1. PbClBr [Pnma, no. 62], Sn at the Pb position (Sn_Pb), on 1 of 8 sublattice sites: HSE06 lattice constant a 7.921 Å, unit cell dimension b 4.597 Å, c 9.574 Å, average bond length at the dopant site (9 nearest neighbors) 3.276 Å, relative change in mean atomic volume 0.573 %
2. Zn13Ni [C2/m, no. 12]: PET-OMat-S (machine-learned potential) softest optical mode frequency at q = 0 (negative if unstable) 44.46 cm-1
3. BiTlLiCs [R3m, no. 160], (11-20) facet, 7.3-Å-thick slab: HSE06 average nearest-neighbour interatomic distance 3.113 Å, slab thickness between the outermost nuclei 5.798 Å, shortest interatomic distance 2.805 Å
4. LaNi2BiAs [P4/nmm]: PBEsol+DMFT maximum long-time d-shell magnetic moment in the paramagnetic phase 0.063 μ_B, maximum instantaneous local moment of a d shell 0.988 μ_B, quasiparticle mass enhancement 1.246
5. langasite-type Ba3Ga3Si2NbO14, Sb at the Si position (Sb_Si), on 1 of 4 sublattice sites: r2SCAN calculated largest eigenvalue gap in the neighborhood of the Fermi level 2.684 eV, calculated E_gap (HOMO-LUMO) 0.718 eV
6. CoCu2SiO5 [C2/m, no. 12], Fe at the Co position (Fe_Co), on 1 of 4 sublattice sites: B3PW91 (remark: doubtful: the run may have ended in a false, metastable or unconverged electronic or spin state) calculated largest eigenvalue gap in the neighborhood of the Fermi level 1.418 eV, net spin magnetisation per cell 13 μ_B
7. ordered In0.5Al0.5As0.25Sb0.75 [P3m1, no. 156], (11-20) facet, 4.4-Å-thick slab: r2SCAN surface energy 0.43 J/m^2
8. ZnCoRhTi [F-43m, no. 216]: PET-OMat-S (machine-learned potential) GH 76.53 GPa, VRH Young's modulus 201.4 GPa, stiffness matrix element C11 258.7 GPa, stiffness matrix element C12 144.2 GPa, stiffness matrix element C44 92.90 GPa, Voigt-Reuss-Hill Poisson ratio ν_VRH 0.316